When Ag at the Zr position in m-zirconium dioxide (charge 0, spin 1/2, about C1 symmetry, nucleus: Zr with 7 O at 2.05 to 2.29 Å, 2.12 Å from the atom with the most spin) is calculated with HSE06 (remark: a lower, rearranged state exists), the quadrupole coupling eQVzz/h of ⁹¹Zr is -17.3 MHz, the field-gradient asymmetry η is 0.70, the net spin on the atom (in its Voronoi cell) is -0.008 electrons, the net s spin on the atom (in its PAW sphere) is -0.002 electrons, the net p spin on the atom (in its PAW sphere) is -0.001 electrons and the net d spin on the atom (in its PAW sphere) is -0.008 electrons.
When the C-Y pair (C_O–Y_Hf) in ordered Hf₀.₅Zr₀.₅O₂ (space group Pc) (polar orthorhombic phase, Hf and Zr in alternate (001) planes, charge 0, spin 1/2, on the O site with 2 Hf and 2 Zr at a mean 2.19 Å, about C1 symmetry, nucleus: Zr with 7 O at 1.99 to 2.28 Å, 4.54 Å from the atom with the most spin) is calculated with HSE06 (remark: this charge is never the stable one; the sign means little, as η is near 1), the quadrupole coupling eQVzz/h of ⁹¹Zr is -30.4 MHz and the field-gradient asymmetry η is 0.99.
When Al at the Si position in zircon-type ZrSiO₄ (charge 0, spin 1/2, about Cs symmetry, nucleus: Zr with 8 O at 2.10 to 2.36 Å, 2.36 Å from the atom with the most spin) is calculated with PBEsol on HSE06 geometries (remark: a lower, rearranged state exists), the quadrupole coupling eQVzz/h of ⁹¹Zr is -13.8 MHz and the net spin on the atom (in its Voronoi cell) is -0.008 electrons.
When the Sc-Zr pair (Sc_Hf–Zr_Hf) in monoclinic hafnia (space group P2₁/c) (charge +1, spin 1, about C1 symmetry, nucleus: Zr with 7 O at 2.04 to 2.28 Å, part of the defect, 4.53 Å from the atom with the most spin) is calculated with r2SCAN on HSE06 geometries, the quadrupole coupling eQVzz/h of ⁹¹Zr is -18.1 MHz and the net spin on the atom (in its Voronoi cell) is -0.003 electrons.